Crystal & Symmetry & Theory & Result \\
\hline
ScMg$_8$Pt$_6$ & R-3 & r²SCAN & principal EFG component V$_{zz}$ at the Sc site 4.86 ×10²¹ V/m²; Sc quadrupolar asymmetry parameter η$_Q$ 0.00; Sc NQCC (absolute value) 25.8 MHz; max. NQR freq. (Sc) 5.54 MHz \\
Tm3Ni6Al2 & Im-3m & r²SCAN & principal EFG component V$_{zz}$ at the Ni site -3.18 ×10²¹ V/m²; Ni quadrupolar asymmetry parameter η$_Q$ 0.15; Ni NQCC (absolute value) 12.4 MHz; max. NQR freq. (Ni) 6.24 MHz; principal EFG component V$_{zz}$ at the Al site 2.28 ×10²¹ V/m²; Al quadrupolar asymmetry parameter η$_Q$ 0.00 \\
TaP$_2$Se$_6$ & R3 & r2SCAN+rVV10 & principal EFG component V$_{zz}$ at the Ta site -0.78 ×10²¹ V/m²; Ta quadrupolar asymmetry parameter η$_Q$ 0.00; Ta NQCC (absolute value) 59.7 MHz; max. NQR freq. (Ta) 12.8 MHz \\
CuNb2O6 & Pbcn & r²SCAN & principal EFG component V$_{zz}$ at the Cu site -15.8 ×10²¹ V/m²; Cu quadrupolar asymmetry parameter η$_Q$ 0.03; Cu NQCC (absolute value) 84.2 MHz; max. NQR freq. (Cu) 42.1 MHz; principal EFG component V$_{zz}$ at the Nb site 3.95 ×10²¹ V/m²; Nb quadrupolar asymmetry parameter η$_Q$ 0.29 \\